DFT results

Compound	Space group	Method	Remark	Total-energy difference E − E_Cmcm [meV per atom]
rock-salt SnTe	Fm-3m	rev-vdW-DF2	-	-35.89
zirconium disilicide	No. 139	PET-OMat-S (machine-learned potential)	-	246.5
YSi	Fm-3m	DFT (r2SCAN)	doubtful: it includes the strain energy of another functional's geometry	395.1
Ag2S	P21/m	DFT (PBEsol)	-	0.42
guyanaite (HCrO2)	No. 31	PBE+U	not the ground state; doubtful: it includes the strain energy of another functional's geometry	-23.01
calcium monosilicide	No. 216	revPBE	doubtful: it includes the strain energy of another functional's geometry	1287
molybdite (molybdenum(VI) oxide)	-	WC	doubtful: it includes the strain energy of another functional's geometry	-15.11
quartz (silicon dioxide)	No. 154	AM05	-	-39.29